Calculated properties

rhombohedral perovskite PrAlO$_{3}$ | HSE06 (remark: 4f levels left out) | calculated smallest direct gap 5.53 eV
LaRhCu (space group Pnma) | r²SCAN | net spin moment 0.00 Bohr magnetons per atom
yttrium silver telluride (YAgTe$_{2}$) (space group P$\bar{4}$2$_{1}$m), (100)-oriented surface | r2SCAN+rVV10 | E$_{surf}$ 0.61 J/m2
ordered In$_{0.25}$Al$_{0.75}$Sb (space group P$\bar{4}$3m) | HSEsol, of the electrons alone, at long wavelengths | optical anisotropy Δn 0.000 | refractive index (RI) 3.265
Zn2Ti3O8 (space group P4332) | HSE06 | volume per atom 11.3 Å³ per atom
lanthanum gallium oxide (La$_{3}$GaO$_{6}$) (space group Cmc2$_{1}$), (110)-oriented surface | r²SCAN | E$_{vac}$ − E$_{VBM}$ 4.96 eV
TlBrF (space group Pm) | r²SCAN | net spin moment 0.00 Bohr magnetons per atom
tavorite-type V(PO$_{4}$)F | r²SCAN | ΔE$_{f}$ -2.60 eV atom⁻¹
Hf$_{3}$TaRu$_{4}$ intermetallic (space group P4/mmm), (110)-oriented surface | r²SCAN | E$_{surf}$ 2.31 J/m2
Zr$_{2}$PtAl$_{3}$ intermetallic (space group P6$_{3}$/mmc) | r²SCAN | volume per atom 17.2 Å³ per atom
double perovskite Ca$_{2}$AlNbO$_{6}$ | HSE06 | volume per atom 11.0 Å³ per atom
Ga2AlN3 (space group Imm2), (132) surface | r²SCAN | E$_{surf}$ 2.20 J/m2